We ran DFT (r2SCAN) on La$_{3}$PS$_{2}$ [Immm, orthorhombic] (remark: without LO-TO splitting) and found that its highest-frequency Γ mode without LO–TO splitting is 268 1/cm.
We ran MACE-MPA-0 (machine-learned potential) on Sn$_{2}$Zr [Cmcm, orthorhombic] (remark: without LO-TO splitting) and found that its highest-frequency Γ mode without LO–TO splitting is 194 1/cm.
When In4Ga3Sb3As4 [R3m] is calculated with DFT (r2SCAN) (remark: without LO-TO splitting), the highest-frequency Γ mode without LO–TO splitting is 254 1/cm.
When InSbO$_{4}$ [Cmcm, orthorhombic] (lattice fixed to that of InAsO$_{4}$) is calculated with DFT (PBEsol) (remark: without LO-TO splitting), the highest-frequency Γ mode without LO–TO splitting is 768 1/cm.
When matlockite-type BaFCl ([001], [110] shear strain component = +1.2%) is calculated with hybrid DFT (HSE06) (remark: without LO-TO splitting), the highest-frequency Γ mode without LO–TO splitting is 278 1/cm.
When Sr$_{6}$Se$_{3}$TeS$_{2}$ [C2/m, monoclinic] is calculated with DFT (PBEsol) (remark: without LO-TO splitting), the highest-frequency Γ mode without LO–TO splitting is 204 1/cm.
We ran r2SCAN+D3(BJ) on MgSnO3 [P21/m] (+3% biaxial strain in the (001) plane, other dimensions held) (remark: without LO-TO splitting) and found that its highest-frequency Γ mode without LO–TO splitting is 729 1/cm.
When Ga$_{4}$LuN$_{5}$ [I4/m, tetragonal] is calculated with r2SCAN+D3(BJ)-ATM (remark: without LO-TO splitting), the highest-frequency Γ mode without LO–TO splitting is 691 1/cm.